## MoO$_2$Br$_2$ on the (321) surface of molybdenum precovered with 12.6 NH species per nm², slab cell with a surface area of 1.11 nm²
rev-vdW-DF2 results
remark: this method missed its lab check on clean surfaces; it may split as it lands; a ligand has nearly left the adsorbed molecule; an adsorbed state may be short-lived
weakening of adsorption relative to the clean surface (positive if weaker): 2.83 eV